Computed values

HSE06 on r2SCAN geometries predicts that a Ga atom (bonded to 4 O; 3.25 Å from the defect) at interstitial H (charge +1; as a hydroxyl; nearest metals Zn at 2.6 Å, In at 2.7 Å, In at 2.8 Å, Ga at 3.2 Å and Ga at 3.2 Å) in reduced-density amorphous InGaZnO₄ (ρ = 5.53 g cm⁻³) (remark: such values missed their lab check; a learned potential made the glass; includes a lasting rearrangement of the glass; the sign means little, as η is near 1) has a ⁷¹Ga quadrupole coupling C_Q (eQV_zz/h) of -14.6 MHz.